First-principles data

Within RPBE//rev-vdW-DF2, the reaction Rh(hfac)(CO)2(g) + 5/4 O2(g) → Rh(s) + CF3CHO(g) + 3/2 CF2O(g) + 1/2 CO2(g) + 3 CO(g) (hfac: hexafluoroacetylacetonate) (remark: this method missed its lab check, putting depositions too far uphill) is found to have a ΔE_elec of reaction of -2.47 eV, a free energy of reaction, ΔG_r, at 200 °C and a partial pressure of 1 bar for each gas of -5.65 eV, a free energy of reaction, ΔG_r, at 300 °C and a partial pressure of 1 bar for each gas of -6.26 eV and a free energy of reaction, ΔG_r, at 400 °C and a partial pressure of 1 bar for each gas of -6.86 eV.
Within r2SCAN+rVV10//rev-vdW-DF2, the reaction Ni(acac)2(g) + 2 Al(CH3)3(g) → Ni(s) + 2 Al(acac)(CH3)2(g) + C2H2(g) + 2 H2(g) (acac: acetylacetonate) (remark: this method missed its lab check, putting depositions too far uphill) is found to have a ΔE_elec of reaction of -1.12 eV, a free energy of reaction, ΔG_r, at 200 °C and a partial pressure of 1 bar for each gas of -2.45 eV, a free energy of reaction, ΔG_r, at 300 °C and a partial pressure of 1 bar for each gas of -2.65 eV and a free energy of reaction, ΔG_r, at 400 °C and a partial pressure of 1 bar for each gas of -2.87 eV.
Within r2SCAN+rVV10//rev-vdW-DF2, the reaction Mo(PhEt)2(g) + 22/3 (CH3)2NNH2(g) → Mo(s) + 22/3 CH3NCH2(g) + 22/3 HCN(g) + 26/3 CH4(g) (PhEt: ethylbenzene) (remark: this method missed its lab check, putting depositions too far uphill) is found to have a ΔE_elec of reaction of 5.90 eV, a free energy of reaction, ΔG_r, at 200 °C and a partial pressure of 1 bar for each gas of -7.46 eV, a free energy of reaction, ΔG_r, at 300 °C and a partial pressure of 1 bar for each gas of -9.88 eV and a free energy of reaction, ΔG_r, at 400 °C and a partial pressure of 1 bar for each gas of -12.29 eV.
Within optB88-vdW//rev-vdW-DF2, the gas-to-solid reaction forming one NbSi2(s) from NbBr5(g) and 13/8 Si2H6(g), with 5/4 SiBr4(g) and 39/8 H2(g) as by-products (remark: this method missed its lab check, putting depositions too far uphill) is found to have a ΔE_elec of reaction of -1.69 eV, a free energy of reaction, ΔG_r, at 200 °C and a partial pressure of 1 bar for each gas of -3.40 eV, a free energy of reaction, ΔG_r, at 300 °C and a partial pressure of 1 bar for each gas of -3.71 eV and a free energy of reaction, ΔG_r, at 400 °C and a partial pressure of 1 bar for each gas of -4.03 eV.
Within RPBE//rev-vdW-DF2, the reaction [RuCl2(CO)3]2(g) + 8 SiHCl3(g) → Ru2Si3(s) + 5 SiCl4(g) + 6 CO(g) + 8 HCl(g) (remark: this method missed its lab check, putting depositions too far uphill) is found to have a ΔE_elec of reaction of 5.67 eV, a free energy of reaction, ΔG_r, at 200 °C and a partial pressure of 1 bar for each gas of -1.03 eV, a free energy of reaction, ΔG_r, at 300 °C and a partial pressure of 1 bar for each gas of -2.31 eV and a free energy of reaction, ΔG_r, at 400 °C and a partial pressure of 1 bar for each gas of -3.57 eV.
Within r2SCAN+rVV10//rev-vdW-DF2, the reaction Ru(acac)3(g) + 57/4 O2(g) → Ru(s) + 9 CO2(g) + 6 CO(g) + 21/2 H2O(g) (acac: acetylacetonate) (remark: this method missed its lab check, putting depositions too far uphill) is found to have a ΔE_elec of reaction of -50.37 eV, a free energy of reaction, ΔG_r, at 200 °C and a partial pressure of 1 bar for each gas of -57.79 eV, a free energy of reaction, ΔG_r, at 300 °C and a partial pressure of 1 bar for each gas of -59.29 eV and a free energy of reaction, ΔG_r, at 400 °C and a partial pressure of 1 bar for each gas of -60.78 eV.
Within optB88-vdW//rev-vdW-DF2, the reaction Ir(CH2CHCH2)3(g) + AlI3(g) + 3/2 H2(g) → IrAl(s) + 3 CH3CHCH2(g) + 3/2 I2(g) (remark: this method missed its lab check, putting depositions too far uphill) is found to have a ΔE_elec of reaction of -1.30 eV, a free energy of reaction, ΔG_r, at 200 °C and a partial pressure of 1 bar for each gas of -2.16 eV, a free energy of reaction, ΔG_r, at 300 °C and a partial pressure of 1 bar for each gas of -2.39 eV and a free energy of reaction, ΔG_r, at 400 °C and a partial pressure of 1 bar for each gas of -2.60 eV.
Within rev-vdW-DF2, the reaction Ru(C6H6)(chd)(g) + 3 [Al(N(CH3)2)3]2(g) → RuAl6(s) + chd(g) + C6H6(g) + 17/2 HN(CH3)2(g) + 19/2 CH3NCH2(g) + 1/2 H2(g) (chd: 1,3-cyclohexadiene) (remark: this method missed its lab check, putting depositions too far uphill) is found to have a ΔE_elec of reaction of 18.37 eV, a free energy of reaction, ΔG_r, at 200 °C and a partial pressure of 1 bar for each gas of 3.78 eV, a free energy of reaction, ΔG_r, at 300 °C and a partial pressure of 1 bar for each gas of 1.00 eV and a free energy of reaction, ΔG_r, at 400 °C and a partial pressure of 1 bar for each gas of -1.76 eV.
the reaction Cu(acac)2(g) + 28/9 Al(CH3)3(g) → CuAl2(s) + 10/9 Al(acac)(CH3)2(g) + 8/9 CH2CCHCCH(g) + 16/9 CO(g) + 4/3 H2(g) + 16/3 CH4(g) (acac: acetylacetonate) was studied in rev-vdW-DF2 (remark: this method missed its lab check, putting depositions too far uphill), where its ΔE_elec of reaction equals -0.20 eV, its free energy of reaction, ΔG_r, at 200 °C and a partial pressure of 1 bar for each gas equals -4.09 eV, its free energy of reaction, ΔG_r, at 300 °C and a partial pressure of 1 bar for each gas equals -4.80 eV and its free energy of reaction, ΔG_r, at 400 °C and a partial pressure of 1 bar for each gas equals -5.50 eV.
the reaction Co(CH2CHCH2)(CO)3(g) + Si2H6(g) → CoSi2(s) + CH3CHCH2(g) + 3 CO(g) + 5/2 H2(g) was studied in rev-vdW-DF2 (remark: this method missed its lab check, putting depositions too far uphill), where its ΔE_elec of reaction equals 0.13 eV, its free energy of reaction, ΔG_r, at 200 °C and a partial pressure of 1 bar for each gas equals -2.75 eV, its free energy of reaction, ΔG_r, at 300 °C and a partial pressure of 1 bar for each gas equals -3.30 eV and its free energy of reaction, ΔG_r, at 400 °C and a partial pressure of 1 bar for each gas equals -3.85 eV.
Within RPBE//rev-vdW-DF2, the reaction 4 RhAl(s) + RhH(PF3)4(g) → 4 AlF3(s) + 2 Rh2P(s) + RhP2(s) + 1/2 H2(g) (remark: this method missed its lab check, putting depositions too far uphill) is found to have a ΔE_elec of reaction of -13.22 eV, a free energy of reaction, ΔG_r, at 200 °C and a partial pressure of 1 bar for each gas of -11.72 eV, a free energy of reaction, ΔG_r, at 300 °C and a partial pressure of 1 bar for each gas of -11.40 eV and a free energy of reaction, ΔG_r, at 400 °C and a partial pressure of 1 bar for each gas of -11.10 eV.
Within r2SCAN+rVV10//rev-vdW-DF2, the reaction 1/2 [CoCl2]2(g) + H2(g) → Co(s) + 2 HCl(g) (remark: this method missed its lab check, putting depositions too far uphill) is found to have a ΔE_elec of reaction of -0.20 eV, a free energy of reaction, ΔG_r, at 200 °C and a partial pressure of 1 bar for each gas of -0.38 eV, a free energy of reaction, ΔG_r, at 300 °C and a partial pressure of 1 bar for each gas of -0.43 eV and a free energy of reaction, ΔG_r, at 400 °C and a partial pressure of 1 bar for each gas of -0.46 eV.
the reaction Al(CH3CH(CH2)CH3)3(g) + RuCp2(g) → RuAl(s) + 2 CpH(g) + 3 CH3C(CH2)CH3(g) + 1/2 H2(g) was studied in RPBE//rev-vdW-DF2 (remark: this method missed its lab check, putting depositions too far uphill), where its ΔE_elec of reaction equals 0.12 eV, its free energy of reaction, ΔG_r, at 200 °C and a partial pressure of 1 bar for each gas equals -2.93 eV, its free energy of reaction, ΔG_r, at 300 °C and a partial pressure of 1 bar for each gas equals -3.50 eV and its free energy of reaction, ΔG_r, at 400 °C and a partial pressure of 1 bar for each gas equals -4.06 eV.
Within rev-vdW-DF2, the reaction 14 Al(CH3)2Cl(g) + TiF4(g) → Al3Ti(s) + 7 Al(CH3)Cl2(g) + 4 AlF(g) + 21 CH3(g) (remark: this method missed its lab check, putting depositions too far uphill) is found to have a ΔE_elec of reaction of 43.21 eV, a free energy of reaction, ΔG_r, at 200 °C and a partial pressure of 1 bar for each gas of 30.68 eV, a free energy of reaction, ΔG_r, at 300 °C and a partial pressure of 1 bar for each gas of 28.48 eV and a free energy of reaction, ΔG_r, at 400 °C and a partial pressure of 1 bar for each gas of 26.30 eV.
Within optB88-vdW//rev-vdW-DF2, the reaction Ti(C6H6)2(g) + 1/2 [AlI3]2(g) + 3/2 H2(g) → TiAl(s) + 2 C6H6(g) + 3 HI(g) (remark: this method missed its lab check, putting depositions too far uphill) is found to have a ΔE_elec of reaction of 2.68 eV, a free energy of reaction, ΔG_r, at 200 °C and a partial pressure of 1 bar for each gas of 1.22 eV, a free energy of reaction, ΔG_r, at 300 °C and a partial pressure of 1 bar for each gas of 0.93 eV and a free energy of reaction, ΔG_r, at 400 °C and a partial pressure of 1 bar for each gas of 0.65 eV.
Within rev-vdW-DF2, the reaction 2 [Al(CH3)2Cl]2(g) + NiCl2(g) → NiAl(s) + 3 Al(CH3)Cl2(g) + 5 CH3(g) (remark: this method missed its lab check, putting depositions too far uphill) is found to have a ΔE_elec of reaction of 6.94 eV, a free energy of reaction, ΔG_r, at 200 °C and a partial pressure of 1 bar for each gas of 2.87 eV, a free energy of reaction, ΔG_r, at 300 °C and a partial pressure of 1 bar for each gas of 2.14 eV and a free energy of reaction, ΔG_r, at 400 °C and a partial pressure of 1 bar for each gas of 1.42 eV.
Within RPBE//rev-vdW-DF2, the reaction Ru(Me-amd)2(CO)2(g) + 1/2 Si2H6(g) → RuSi(s) + 2 CH3NCCH2(g) + 2 HCN(g) + 2 CO(g) + 9/2 H2(g) (Me-amd: N,N'-dimethylacetamidinate) (remark: this method missed its lab check, putting depositions too far uphill) is found to have a ΔE_elec of reaction of 6.07 eV, a free energy of reaction, ΔG_r, at 200 °C and a partial pressure of 1 bar for each gas of -1.07 eV, a free energy of reaction, ΔG_r, at 300 °C and a partial pressure of 1 bar for each gas of -2.32 eV and a free energy of reaction, ΔG_r, at 400 °C and a partial pressure of 1 bar for each gas of -3.58 eV.
Within r2SCAN+rVV10//rev-vdW-DF2, the reaction 3 TiSi(s) + SiCl4(g) → 2 TiSi2(s) + TiCl4(g) (remark: this method missed its lab check, putting depositions too far uphill) is found to have a ΔE_elec of reaction of -0.30 eV, a free energy of reaction, ΔG_r, at 200 °C and a partial pressure of 1 bar for each gas of -0.46 eV, a free energy of reaction, ΔG_r, at 300 °C and a partial pressure of 1 bar for each gas of -0.49 eV and a free energy of reaction, ΔG_r, at 400 °C and a partial pressure of 1 bar for each gas of -0.52 eV.
Within r2SCAN+rVV10//rev-vdW-DF2, the reaction Ru(C6H6)(chd)(g) + 16 Al(CH3)2Cl(g) → RuAl2(s) + 6 AlH(CH3)2(g) + 8 Al(CH3)Cl2(g) + 2 C6H6(g) + C2H2(g) + 10 CH3(g) (chd: 1,3-cyclohexadiene) (remark: this method missed its lab check, putting depositions too far uphill) is found to have a ΔE_elec of reaction of 20.98 eV, a free energy of reaction, ΔG_r, at 200 °C and a partial pressure of 1 bar for each gas of 13.06 eV, a free energy of reaction, ΔG_r, at 300 °C and a partial pressure of 1 bar for each gas of 11.76 eV and a free energy of reaction, ΔG_r, at 400 °C and a partial pressure of 1 bar for each gas of 10.45 eV.
Within r2SCAN+rVV10//rev-vdW-DF2, the overall reaction TiBr4 (g) + Si3H8 (g) → TiSi (s) + 2SiBr2 (g) + 4H2 (g) (remark: this method missed its lab check, putting depositions too far uphill) is found to have a ΔE_elec of reaction of 3.26 eV, a free energy of reaction, ΔG_r, at 200 °C and a partial pressure of 1 bar for each gas of 0.82 eV, a free energy of reaction, ΔG_r, at 300 °C and a partial pressure of 1 bar for each gas of 0.36 eV and a free energy of reaction, ΔG_r, at 400 °C and a partial pressure of 1 bar for each gas of -0.10 eV.
Within rev-vdW-DF2, the reaction Mo(N(CH3)2)4(g) + 2 SiH3CH3(g) → MoSi2(s) + 2 HN(CH3)2(g) + 2 CH3NCH2(g) + 2 H2(g) + 2 CH4(g) (remark: this method missed its lab check, putting depositions too far uphill) is found to have a ΔE_elec of reaction of -1.50 eV, a free energy of reaction, ΔG_r, at 200 °C and a partial pressure of 1 bar for each gas of -4.70 eV, a free energy of reaction, ΔG_r, at 300 °C and a partial pressure of 1 bar for each gas of -5.34 eV and a free energy of reaction, ΔG_r, at 400 °C and a partial pressure of 1 bar for each gas of -5.97 eV.
the reaction 1/2 [NiCl2]2(g) + 3 SiH3N(CH3)2(g) → NiSi2(s) + 3 CH3NCH2(g) + SiCl2(g) + 6 H2(g) was studied in optB88-vdW//rev-vdW-DF2 (remark: this method missed its lab check, putting depositions too far uphill), where its ΔE_elec of reaction equals 2.30 eV, its free energy of reaction, ΔG_r, at 200 °C and a partial pressure of 1 bar for each gas equals -2.14 eV, its free energy of reaction, ΔG_r, at 300 °C and a partial pressure of 1 bar for each gas equals -2.91 eV and its free energy of reaction, ΔG_r, at 400 °C and a partial pressure of 1 bar for each gas equals -3.69 eV.
the reaction Ir(CH2CHCH2)3(g) + 21/2 H2(g) → Ir(s) + 9 CH4(g) was studied in r2SCAN+rVV10//rev-vdW-DF2 (remark: this method missed its lab check, putting depositions too far uphill), where its ΔE_elec of reaction equals -11.82 eV, its free energy of reaction, ΔG_r, at 200 °C and a partial pressure of 1 bar for each gas equals -9.37 eV, its free energy of reaction, ΔG_r, at 300 °C and a partial pressure of 1 bar for each gas equals -9.17 eV and its free energy of reaction, ΔG_r, at 400 °C and a partial pressure of 1 bar for each gas equals -8.93 eV.
Within RPBE//rev-vdW-DF2, the reaction 2 CoCp2(g) + 5 Al(CH3)3(g) + 35/2 H2(g) → Co2Al5(s) + 10 C2H4(g) + 15 CH4(g) (remark: this method missed its lab check, putting depositions too far uphill) is found to have a ΔE_elec of reaction of -16.45 eV, a free energy of reaction, ΔG_r, at 200 °C and a partial pressure of 1 bar for each gas of -13.84 eV, a free energy of reaction, ΔG_r, at 300 °C and a partial pressure of 1 bar for each gas of -13.86 eV and a free energy of reaction, ΔG_r, at 400 °C and a partial pressure of 1 bar for each gas of -13.79 eV.